DFT results

| Crystal | Space group | System | Theory | Remark | Electron effective mass m* [mₑ] |
|---|---|---|---|---|---|
| LaCuF₆ | R3̄m | - | LDA+U | doubtful | 1.08 |
| C2H6O6 | P21/c | at 1.5 GPa | r²SCAN+D3(BJ) | - | 3.80 |
| ordered In₀.₂Ga₀.₂Al₀.₆Sb | Cm | +1.6% biaxial strain in the (001) plane, other dimensions held | PBEsol | - | 0.04 |
| Zr₄PdPtNi₂Si₄ | Pm | - | PBEsol | - | 0.89 |